## In1 Li2 Pd1 (F-43m)
r²SCAN, from the optical spectrum results
ħω_p (Drude): 7.34 eV

## ilmenite-type lithium metaarsenate
HSE06 results
calculated band gap Eg: 5.85 eV

## Al2 Ga1 Te3 (C2/m)
r²SCAN+rVV10 results
ΔEf: -0.44 eV/atom

## B2 Fe1 Mn1 (Amm2)
r²SCAN+DMFT at 600 K with a fixed double counting results
relative resistivity variation (assumed scattering rate 1/τ → 0.1/τ): 17 %
κe (DMFT, 600 K): 14.54 W/(m·K)